DFT results

rev-vdW-DF2 run on RuCl on Al-terminated RuAl(100) (remark: this method missed its lab check) finished: formation energy relative to Ru(s), HCl(g) and H2(g) = -0.46 eV
ωB97M-V//ωB97X-D3(BJ) run on protolysis reaction TiF4(g) + (CH3)2NNH2(g) → Ti(CH3N(CH3)NH)F3(g) + HF(g) (remark: this method missed its lab check on transition metals' reaction enthalpies) finished: heat of reaction ΔH at 298 K = 35.6 kJ/mol, reaction Gibbs energy ΔrG at 100 °C and 1 bar = 41.9 kJ/mol, reaction Gibbs energy ΔrG at 200 °C and 1 bar = 43.6 kJ/mol, reaction Gibbs energy ΔrG at 300 °C and 1 bar = 45.1 kJ/mol, reaction Gibbs energy ΔrG at 400 °C and 1 bar = 46.4 kJ/mol
HSE run on in-layer Pt interstitial defect in free-standing ML 2H-MoS2 (remark: the same atoms are lower as another defect; such sites, shapes and spins missed their lab check) finished: total spin magnetisation (q = +2) = 0.0 μB, shortest Pt–S bond length, charge state +2 = 2.29 Å, atomic charge of Pt by Bader partitioning, total charge +2 = -0.12 e, total spin magnetisation (q = +1) = 1 μB, shortest Pt–S bond length, charge state +1 = 2.28 Å, atomic charge of Pt by Bader partitioning, total charge +1 = -0.10 e
LAK on r²SCAN geometries run on amorphous oxide of Ga and Zn in the atomic ratio 1:1, Zn atom (bonded to 4 O at 1.91 to 2.00 Å), defect-free, quenched sample 1 (remark: such values missed their lab check; a learned potential made the glass) finished: electric quadrupole interaction constant C_Q(⁶⁷Zn) = 6.5 MHz
LC-ωPBE-D3(BJ)/SMD//B3LYP-D4 with no outer waters run on [Cu(H2O)4]⁺(aq) + C5H8NO2⁻(aq) ⇌ [Cu(C5H8NO2)(H2O)](aq) + 3 H2O, ligand, in any protonation state: L-prolinate (remark: the same calculation in ωB97M-V/SMD missed its lab check; the method's mean absolute error on like measurements is 8.8 log units) finished: log K for binding at 25 °C = 13.2
rev-vdW-DF2//r²SCAN+rVV10 run on restructured fluorinated (-111)-oriented monoclinic HfO2 surface with F, after exchanging 0.8 × 10¹⁴ O atoms/cm² for 2 F apiece, reaction O(surface) + 2 HF(g) → 2 F(surface) + H2O(g), 1.31 nm² cell (remark: not checked against measurements; a rebuilt layer, which a real surface needn't reach) finished: integral reaction energy at this coverage, averaged from zero coverage = -1.12 eV
r²SCAN + Boltzmann transport with a constant mean free path run on cubic Al2 C1 Ta3 (P4132), r2SCAN structure (remark: this method missed its lab check) finished: normal Hall coefficient at 295 K (low field, negative for n-type conduction) = -14.3 ×10⁻¹⁰ m³/C
LAK on r²SCAN geometries run on amorphous InGaZnO4 of low density (4.75 g/cm³), O atom (bonded to 1 In, 1 Ga and 1 Zn; 3.89 Å from the defect) at an O vacancy holding two H (charge 0; as two H on metals; the missing O was bonded to 1 In and 3 Zn; nearest metals Zn at 1.9 Å, In at 2.0 Å, Zn at 2.1 Å, Zn at 2.9 Å and Zn at 3.1 Å) (remark: such values missed their lab check; a learned potential made the glass) finished: ¹⁷O C_Q = 3.87 MHz
HSE06 on r²SCAN+rVV10 geometries run on polar orthorhombic (Pca21) Hf0.5Zr0.5O2 with Y on 6.25% of the cation sites and Ta on 6.25% of the cation sites, (001) film at -2% biaxial strain, one quasi-random Hf14Zr14Y2Ta2O64 cell (remark: not checked against measurements) finished: calculated Eg (counting any defect levels) = 5.34 eV
harmonic transition-state theory on optB88-vdW//rev-vdW-DF2 run on reaction CCHCHCHCC* + O* → CCHCCHCC* + OH* on the Ru(10-15) surface (remark: the same calculation in rev-vdW-DF2 missed its lab check on barriers; the barrier may be too low, as DFT didn't follow the whole path; the barrier may be far too high, as the path may not begin at the reactant's lowest pose) finished: log10 of the forward reaction rate per site in s⁻¹ at unit coverages and 200 °C = -11.8, log10 of the forward reaction rate per site in s⁻¹ at unit coverages and 300 °C = -7.3, log10 of the forward reaction rate per site in s⁻¹ at unit coverages and 400 °C = -4.2, log10 of the reverse rate coefficient in s⁻¹ per surface site at 300 °C, for unit coverages of the reacting species = 0.5
CCSD(T)//ωB97X-D3(BJ) run on reaction SnHF(g) + e⁻ → SnF⁻(g) + H(g) (remark: not checked against measurements) finished: thermodynamic threshold energy at 0 K = 1.44 eV
HSE06 on r²SCAN+rVV10 geometries run on Zr-doped 180° (100) domain wall (Zr on the Hf site) in the polar orthorhombic Pca2_1 phase of Hf0.5Zr0.5O2, with the tetragonal pattern kept and the polar layers in register, cations ordered in planes that alternate along c, charge 0, defect at (0, 0, 0) of the non-polar parent's cell, one defect per 51 Å² of wall, wall moving with oxygen staying in its cation tetrahedron (remark: not checked against measurements; depends on the cell's width) finished: Eb of the pristine domain wall (same wall area) = 0.297 eV